Ba2Pt6SiAs(11-20) slab (R-3m, #166), film 6.7 angstroms in thickness; r2SCAN meta-GGA; N(E) within ~0.2 eV of EF: 0.519 states/eV per atom
Ge7S3SeTe3 (P1, #1), Sn incorporated on the Ge sublattice (Sn_Ge) (site 3 of 7), 1 in every 14 substituted; optB86b-vdW (remark: doubtful: it includes the strain energy of another functional's geometry); substitution energy E_sub: -0.07 eV
LaNiGa (P63/mmc, #194); PET-OMat-S (machine-learned potential) (remark: doubtful: it relaxed to a cell whose proportions differ from the given one's by over 8%); stiffness matrix element C44: 20.28 GPa; Poisson's ratio (Voigt–Reuss–Hill average): 0.404; polycrystalline P-wave velocity: 3.599 km s⁻¹; aggregate shear-wave velocity VS: 1.444 km s⁻¹; θD from the mean sound velocity: 176.0 K
bismuth trisulfide (Bi2S3) (P-1, #2), neutral S monovacancy (V_S) (6-fold site), Bi-rich limit, 30-atom supercell; BLYP+D3 (remark: doubtful: it includes the strain energy of another functional's geometry); E_form: 1.54 eV
Nb2TeS2 (Cm); MACE-MPA-0 (machine-learned potential) (remark: doubtful: it relaxed to a cell whose proportions differ from the given one's by over 8%); bulk modulus: 27 GPa
tetragonal germanium(IV) sulfide (I-42d, #122); MACE-MPA-0 (machine-learned potential); bulk modulus: 22 GPa [lab value: GeS2 (amorphous): bulk modulus = 13.5 GPa]
B11 TiAg; TASK; N(E) within ~0.4 eV of EF: 0.447 states/eV per atom
MgBe2P2(11-20) slab (P-3m1, #164), film 12.7 angstroms in thickness; r2SCAN meta-GGA; γ_surf: 0.94 J/m^2
Ba2AuCu(11-20) slab (R3m, #160), film 4.5 angstroms in thickness; DFT-LDA; workfunction: 2.24 eV
Nb2RhCo (P4/mmm, #123); DFT (PBEsol); volume: 14.5 A^3/atom
Zr2Pt2GaAl (P-6m2), Hg substituting for Ga, 1 in 6; r2SCAN+rVV10+SOC (remark: doubtful: it includes the strain energy of another functional's geometry); substitution energy E_sub: 1.01 eV
Pt2Co3NiCu6 (Cm, #8); DFT (PBEsol); net magnetization: 0.42 Bohr magnetons per atom
Pb2TiSnO6 (R3, #146), Al incorporated on the Pb sublattice (Al_Pb) (site 2 of 2), 1 in every 8 substituted; DFT (PBEsol) (remark: doubtful: it relaxed to a cell whose proportions differ from the given one's by over 8%); substitution energy E_sub: -2.03 eV
NiCuAl2(11-20) slab (R3m, #160), film 5.5 angstroms in thickness; DFT (PBEsol); workfunction: 4.46 eV
Pd5Au7, (100) film, about 13 Å thick ({10-12} on the underlying hexagonal axes), with Cd for the outermost Au; DFT (PBEsol); workfunction: 4.90 eV
DyTi2Ga4 (I4/mmm, #139); r2SCAN meta-GGA; N(E) within ~0.4 eV of EF: 0.794 states/eV per atom; near-EF spin polarization: -38.13 %; maximum atom-resolved spin moment: 4.907 μB